Calculated properties

Compound & Space group & System & Functional & Result \\
\hline
iridium(III) sulfide & R-3c, #167 & temperature: 300 & r²SCAN & proportion of heat-carrying phonon scattering due to four-phonon interactions in an r2SCAN BTE calculation at 300 K 3 %; r2SCAN BTE mean free path Λ_50 at 50% thermal conductivity accumulation at 300 K 138.4 nm \\
rubidium uranate & I4/mmm, #139 & temperature: 300 & r²SCAN & proportion of heat-carrying phonon scattering due to four-phonon interactions in an r2SCAN BTE calculation at 300 K 15 %; r2SCAN BTE mean free path Λ_50 at 50% thermal conductivity accumulation at 300 K 9.6 nm \\
AlGeF7 & Imma, #74 & temperature: 300 & r²SCAN & proportion of heat-carrying phonon scattering due to four-phonon interactions in an r2SCAN BTE calculation at 300 K 29 %; r2SCAN BTE mean free path Λ_50 at 50% thermal conductivity accumulation at 300 K 10.6 nm \\
2H-copper scandium oxide & P63/mmc, #194 & temperature: 300 & r²SCAN & proportion of heat-carrying phonon scattering due to four-phonon interactions in an r2SCAN BTE calculation at 300 K 13 %; r2SCAN BTE mean free path Λ_50 at 50% thermal conductivity accumulation at 300 K 90.0 nm; r2SCAN isotope effect P = (κ_pure − κ_nat)/κ_nat on the lattice thermal conductivity at 300 K 2.6 % \\
LaSeBr & Pca21, #29 & - & r²SCAN+rVV10 & proportion of heat-carrying phonon scattering due to four-phonon interactions in an r2SCAN BTE calculation at 300 K 9 %; lattice thermal conductivity along the most conductive direction at 300 K (BTE, r2SCAN) 1.56 W m⁻¹ K⁻¹ \\
K3Cu3P2 & R-3m, #166 & temperature: 300 & r²SCAN+rVV10 & proportion of heat-carrying phonon scattering due to four-phonon interactions in an r2SCAN BTE calculation at 300 K 24 %; r2SCAN BTE mean free path Λ_50 at 50% thermal conductivity accumulation at 300 K 12.0 nm \\
RhAsS & Pca21, #29 & temperature: 300 & r²SCAN & proportion of heat-carrying phonon scattering due to four-phonon interactions in an r2SCAN BTE calculation at 300 K 2 %; r2SCAN BTE mean free path Λ_50 at 50% thermal conductivity accumulation at 300 K 130.7 nm \\
Si3P2 & C2/m & temperature: 300 & r²SCAN & proportion of heat-carrying phonon scattering due to four-phonon interactions in an r2SCAN BTE calculation at 300 K 5 %; r2SCAN BTE mean free path Λ_50 at 50% thermal conductivity accumulation at 300 K 283.4 nm \\
CuZn2GaS4 & I-4, #82 & temperature: 300 & r²SCAN & proportion of heat-carrying phonon scattering due to four-phonon interactions in an r2SCAN BTE calculation at 300 K 14 %; r2SCAN BTE mean free path Λ_50 at 50% thermal conductivity accumulation at 300 K 278.4 nm \\
NaLuSi & F-43m, #216 & temperature: 300, grain: 50 & r²SCAN & proportion of heat-carrying phonon scattering due to four-phonon interactions in an r2SCAN BTE calculation at 300 K 9 %; r2SCAN BTE mean free path Λ_50 at 50% thermal conductivity accumulation at 300 K 212.3 nm; κ_L/κ_L,bulk for a grain size of 50 nm (r2SCAN, 300 K) 26 % \\
KZn2ScS4 & P-3m1, #164 & temperature: 300 & r²SCAN & proportion of heat-carrying phonon scattering due to four-phonon interactions in an r2SCAN BTE calculation at 300 K 7 %; r2SCAN BTE mean free path Λ_50 at 50% thermal conductivity accumulation at 300 K 30.4 nm \\
CsRbNaPO4 & P21/m, #11 & temperature: 300 & r²SCAN & proportion of heat-carrying phonon scattering due to four-phonon interactions in an r2SCAN BTE calculation at 300 K 22 %; r2SCAN BTE mean free path Λ_50 at 50% thermal conductivity accumulation at 300 K 9.7 nm \\